Simulation summary

HSE06 + transition-state theory with a kT/h prefactor predicts that a near-interface dangling-bond defect on a C atom bonded to three Si atoms, in SiO2 on the polar (0001)/(000-1) surfaces of 4H-SiC (0.8 Å into the 4H-SiC from interface 2, the C face, (000-1), of 4H-SiC against SiO2, total charge 0, reaction: C-H + HCl → C-Cl + H2) (remark: one path at one site in one model; the reactants have a lower arrangement; not checked against measurements) has a log10 k_f (k_f in s⁻¹, ZPE-corrected) at 125 °C of -61.1 and a log10 k_f (k_f in s⁻¹, ZPE-corrected) at 400 °C of -30.6.